Calculated properties

* CsMnBiCl₆ (cesium manganese bismuth chloride) in #149, (112̄0) facet, 10.2 Å thick film: HSE06 hybrid DFT net magnetic moment μ 0.56 μB per atom
* Mn-Pt-Cu compound MnPt₂Cu₆ in #12, (100) facet, 10.5 Å thick film: HSE06 hybrid DFT (remark: not the ground state) net magnetic moment μ 0.50 μB per atom
* Ni-Cu compound NiCu in #141, (001) facet, 15.7 Å thick film: HLE17 net magnetic moment μ 0.08 μB per atom
* Co-Ni-Cu compound Co₂Ni₂Cu, (101̄0)-oriented slab, film thickness ~8 Å, plane indexed on the ordered lattice, Pd replacing the outermost Ni atoms: r2SCAN meta-GGA net magnetic moment μ 1.00 μB per atom
* Fe-Co-Pt-Ni compound FeCoPt₄Ni₂ in #139, (100) facet, 7.6 Å thick film: DFT (PBEsol) net magnetic moment μ 0.91 μB per atom
* Ni₅Ge (nickel germanide), (100)-oriented slab, ~11 Å thick, outermost Ni replaced by Pt: DFT-LDA net magnetic moment μ 0.01 μB per atom
* Co-Pd-Ni compound CoPdNi₂ in #123, (110) facet, 9.1 Å thick film: vdW-DF2 net magnetic moment μ 0.85 μB per atom
* V4SiSe8 in F-43m, (001) surface, 5.0 Å film: r2SCAN meta-GGA net magnetic moment μ 0.62 μB per atom
* rutile vanadium dioxide(100) in #136, 6.8 Å thick film: r2SCAN meta-GGA net magnetic moment μ 0.33 μB per atom
* Mg-Sc-Co compound Mg₂Sc₂Co in #139: HSE06 hybrid DFT net magnetic moment μ 0.22 μB per atom
* Rh-Co-Pt compound RhCo₃Pt₂ in #164: DFT (PBEsol) net magnetic moment μ 1.14 μB per atom
* CoPtO3 in Cmmm: LDA+SOC net magnetic moment μ 0.37 μB per atom